DFT results

1. MgCd2Se3 (space group Cmc21, No. 36): HSE a 12.91 Å, lattice parameter b 7.453 Å, c-axis lattice parameter 7.008 Å, theoretical density 4.789 g/cm3, average nearest-neighbor distance 2.604 Å, minimum first-shell distance around Cd 2.658 Å